Calculated properties

[PBE0-D3(BJ) on r²SCAN+rVV10 geometries] hydrogenated amorphous silicon carbonitride (SiCN:H) with 21% H (modelled as Si46N32C26H28), reaction Si-H + NH3 → Si-NH2 + H2 of one molecule with one Si-H bond, at one 1.49 Å bond picked for a low transition state, with the attacked Si bonded to 1 H and 3 N, and the leaving H to 1 Si (remark: barely checked against measurements; the glass is a bond-switching model; other bonds change too; this glass's gap and easiest reactions may be those of defects; probably about 0.2 eV too low, to judge by coupled cluster on molecules; the highest of 2 saddles): energy of the activated complex relative to the free gas and the bare glass = 0.47 eV, activation energy relative to the molecule's lowest-energy state next to the bond = 1.01 eV
[HSE06-D3(BJ)//r²SCAN+rVV10] amorphous SiO₂ surface with an OH density of 4.1 nm⁻², reaction O-H* + GaCl3 → O-GaCl2* + HCl, 1.45 nm² cell (remark: not checked against measurements; one patch of a glass that a learned potential made; the reference surface relaxed to a lower form; the slab has a lower form): reaction energy with the products still adsorbed, referenced to the separated reactants = -0.50 eV, reaction energy between isolated reactants and isolated products = -0.16 eV, reaction energy for desorption of the gaseous product = 0.34 eV
[HSE06 on r²SCAN geometries] amorphous InGaZnO4 of low density (5.53 g/cm³), Zn atom (neighbours O at 1.87, 1.95 and 2.00 Å; nearest metal In at 3.02 Å; 2.02 Å from the defect) at an O vacancy (charge +1; the missing O was bonded to 2 In, 1 Ga and 1 Zn; nearest metals Ga at 1.7 Å, Zn at 2.0 Å, In at 2.5 Å, In at 2.9 Å and Ga at 3.2 Å) (remark: a learned potential made the glass; this form is never the stable one in HSE06): s-channel spin population in the atom's projector augmented-wave sphere = 0.020 electrons, α minus β p-electron population in the atom's PAW sphere = 0.025 electrons, local d spin magnetization in the PAW sphere = 0.010 electrons
[rev-vdW-DF2] dissociation of adsorbed H₂ into 2 H adatoms on Ru(0001) with CH₂CHCHCH₂ preadsorbed at 2.0 nm⁻², 1.02 nm² cell: breaking H–H bond length in the transition state = 1.11 Å, transition-state imaginary-mode wavenumber with immobile slab atoms, sign dropped = 663 cm-1, net adsorbate charge at the transition state from Bader analysis = -0.15 e
[r²SCAN on r²SCAN+rVV10 geometries] Si(100)-(2×1) with two F atoms per dimer, one at each end, C atom (in CO; bonded to O, and to 2 Si of the surface) of reacted CO (inserted into a surface Si-Si bond), coverage 0.85 per nm² (remark: other products may be lower): ground-state Bader charge of C = -0.18 e
[rev-vdW-DF2] elementary step cyclo[CH(SiCl₂)CHCHCHCH]_ads → Cp_ads + SiCl₂_ads at the silicon-terminated TaSi₂(10-12) surface (remark: not checked against measurements): reaction energy at infinite separation of the adsorbed species = 0.51 eV
[PBE0-D3(BJ)] the gas-phase reaction Si2Cl6 → Si(SiCl3)Cl2 + Cl: bond strength as the dissociation enthalpy at T = 298 K = 436.8 kJ/mol, reaction entropy at 298 K and 1 bar = 158 J/(mol K)
[PBEsol (partly with r²SCAN force constants) + T-matrix and Boltzmann transport] alpha-Al₂O₃, point defect Au_Al, charge +2, no free-carrier scattering, 1e20 defects/cm³, averaged over directions (remark: the same calculation in r2SCAN missed its lab check on dopants that give free carriers; may not be converged in the phonon mesh): LTC at 300 K with the defect modelled solely by its mass difference ΔM = 25.7 W m⁻¹ K⁻¹
[PBE0-D3(BJ)/SMD//B3LYP-D4] the aqueous oxidation of the Ge-Sn bond of Ge(OH)3-SnH3 (a cluster model of GeSn) by H2O2, 3 further explicit waters, etchant at 1 mol/L, multistep oxidation (remark: this method missed its lab check; the change with temperature is unreliable): log10 of the Eyring rate constant per bond (s⁻¹) at 80 °C and 1 M etchant = -4.5
[r²SCAN+rVV10] Si(nPr)Cl3 adsorbed on hydroxylated monoclinic ZrO2(-111), with 4.5 bridging OH per nm², coverage 0.75 per nm², intact (remark: partly dissociated, with a bond stretched by over 18%; at best metastable, as a reacted form is lower in r2SCAN+rVV10; a bond of the surface opens): q_ads (Bader, net) = 0.09 e, vacuum-level change caused by the adsorbate = 0.41 eV
[PBEsol (partly with r²SCAN force constants) + T-matrix and Boltzmann transport] GaP, point defect Sn_Ga, charge +1, no free-carrier scattering, 1e20 defects/cm³ (remark: the same calculation in r2SCAN missed its lab check on dopants that give free carriers): LTC at 300 K with the defect modelled solely by its mass difference ΔM = 55.3 W m⁻¹ K⁻¹
[PBE0-D3(BJ)/SMD//B3LYP-D4] aqueous etch step in which HF plus H₃O⁺ breaks the Si-O bond of Si(OH)F₂-OH, 3 further explicit waters, etchant at 1 mol/L, its parts already together, associative path (remark: this method missed its lab check): free energy of the product complex with respect to the isolated reactants at 25 °C = 22.6 kJ/mol
[r²SCAN+rVV10] H₂O* on bixbyite In₂O₃(111) fluorinated to 10.1 F per nm², coverage 0.56 per nm², intact (remark: one of several forms of this termination; a bond of the surface opens): energy cost of deforming the surface to its adsorbed geometry = 0.46 eV, adsorbate strain energy (distortion/interaction analysis) = 0.05 eV, interaction energy between the distorted adsorbate and distorted surface = -1.93 eV, nonlocal dispersion contribution to the adsorption energy = -0.15 eV, change in zero-point vibrational energy on adsorption = 0.12 eV, highest harmonic wavenumber of the adsorbate = 3791 cm-1
[HISS] near-interfacial (V_O + 2 H) defect in the a-Al₂O₃/bixbyite In₂O₃(001) heterostructure, 7.3 Å into the bixbyite In2O3 from interface 1 (remark: one site in one model; shallow levels aren't counted; the passivant doesn't stay bonded at the defect): stable charge state with the Fermi level at the valence band maximum of bixbyite In₂O₃ = 4 e, net charge of the most stable defect state when EF coincides with EC of bixbyite In₂O₃ = 2 e
[rev-vdW-DF2] gaseous AlC3Cl2H9OSi in the saturated vapor over solid Al2(OSiMe3)2Cl4, molecular crystal, space group P21/c, 2 formula units per primitive cell (remark: this method missed its lab check on differences between like compounds; melting and decomposition are ignored; this method overstates metal-organics' vapor pressures, on average over tenfold; this functional's sublimation energies depend on the pseudopotentials): vapor mole fraction yi at P_sat = 1 Torr = 2.9e-12
[r²SCAN + spin-orbit coupling] HfSb₂ (Pnnm), r2SCAN structure, axes c < a < b: a-axis ρ₀λ figure of merit in the constant-mean-free-path approximation = 167 ×10⁻¹⁶ Ω m², ρλ along the b axis at constant λ = 67.0 ×10⁻¹⁶ Ω m², resistivity–mean free path product for transport along c, constant-λ approximation = 77.3 ×10⁻¹⁶ Ω m², resistivity-mean free path product ρλ in the constant-λ approximation (from the orientationally averaged conductivity) = 88.6 ×10⁻¹⁶ Ω m²
[r²SCAN-D4//PBE0-D3(BJ)] the gas-phase reaction BiEt3 → BiEt2 + Et (remark: not checked against measurements): bond strength as the dissociation enthalpy at T = 298 K = 177.6 kJ/mol
[a collision-limit estimate on ωB97M(2)//PBE0-D3(BJ)] gas-phase reaction CrO2Cl2 → CrO2Cl + Cl (remark: not checked against measurements): log10 of the upper limit to the high-pressure-limit rate constant (s⁻¹) at 200 °C = -20.8, log10 of the upper limit to the high-pressure-limit rate constant (s⁻¹) at 300 °C = -14.2, log10 of the upper limit to the high-pressure-limit rate constant (s⁻¹) at 400 °C = -9.5
[HSE06 on r²SCAN geometries] amorphous oxide with a metal composition of In:Ga:Zn = 2:1:2, O atom (bonded to 2 In and 2 Zn; 3.19 Å from the defect) at an O vacancy holding one H (charge +1; as H on metal; the missing O was bonded to 2 In and 2 Zn; nearest metals In at 2.1 Å, In at 2.3 Å, Zn at 2.5 Å, Zn at 3.1 Å and In at 3.7 Å) (remark: such values missed their lab check; a learned potential made the glass): ¹⁷O QCC (C_Q) = 2.33 MHz
[a mean-field microkinetic model on r²SCAN+rVV10//rev-vdW-DF2 (worse than guessing on published processes)] thermal ALD of NiSi on Ni/Si-terminated NiSi(111) from Ni(dmap)2, then SiH4, doses: 10 Pa for 2 s then 100 Pa for 10 s, with 5 s purges, dmap: 1-dimethylamino-2-propoxide (remark: this model missed its lab check; the precursor already loosens a ligand as it lands; the model has no sink for the precursor's carbon, so any that stays limits growth; saturation is unsure, as dense layers rebuild the surface; no growth of NiSi, with solid C favoured; that may be false, as this functional puts deposition too far uphill; not yet steady): net Ni atom uptake per ALD cycle at 200 °C = 0.00 atoms/nm², net Si atom uptake per ALD cycle at 200 °C = 0.00 atoms/nm², net Ni atom uptake per ALD cycle at 300 °C = 0.00 atoms/nm², net Si atom uptake per ALD cycle at 300 °C = 0.0088 atoms/nm²
[GGA-PBEsol] adsorbed Pd monomer on the clean (001) surface of beta-Mo₂N, unreacted with the surface (remark: the same calculation in r2SCAN+rVV10 missed its lab check): energy gain on adsorption of an isolated atom, E(slab) + E(free atom) − E(adatom/slab) = 4.47 eV
[r²SCAN] monoclinic (P21/c) HfO2 with Al on 6.25% of the cation sites, Ti on 3.12% of the cation sites and compensating vacancies on 1.56% of the O sites, stress-free, one quasi-random Hf29Al2TiO63 cell (remark: not checked against measurements): pseudocubic short-axis length = 5.102 Å, pseudocubic lattice parameter bpc, with apc ≤ bpc ≤ cpc = 5.129 Å, longest pseudocubic lattice parameter = 5.303 Å
[B2GP-PLYP-D3(BJ)//ωB97X-D3(BJ)] the gas-phase dissociation WF6(NMe3) → WF5(NMe3) + F (remark: not checked against measurements): bond dissociation energy at 0 K = 3.74 eV
[ωB97X-D3(BJ)] activated complex through which SiCl₄ and SiH₄ exchange ligands in the gas phase to form SiHCl₃ and SiH₃Cl, singlet path: length of the Si-Cl bond being cleaved = 2.19 Å, MBO(Si–Cl) for the breaking bond = 0.81, length of the Si-H bond being cleaved = 1.66 Å, MBO(Si–H) for the breaking bond = 0.45, bond-forming Si···H distance = 1.63 Å, Mayer bond order of the forming Si-H bond = 0.49